unsupported 6-cation-layer (100) slab cleaved from ferroelectric o-HfO2 (Pca21), polar axis c, bare
functional: r2SCAN+rVV10
remark: not checked against measurements; the k-mesh can miss a band edge
ionization energy averaged over both surfaces: 7.67 eV
χ (mean of both faces): 3.38 eV
calculated E_g (counting any surface states): 4.3 eV

unsupported 6-cation-layer (001) slab cleaved from ferroelectric o-Hf0.5Zr0.5O2 (Pca21), polar axis c, Hf and Zr in alternate planes, at +1.5% biaxial strain, with 1 × (OH⁻ added on the positive face and H⁺ added on the negative face) per 27 Å² cell
functional: one-shot HSE06 on r2SCAN+rVV10 orbitals and geometries
remark: this method missed its lab check; sensitive to the arrangement of H; the k-mesh can miss a band edge
bulk-referenced IP on the positive side of the polarization: 7.64 eV
bulk-referenced IP on the negative side of the polarization: 7.29 eV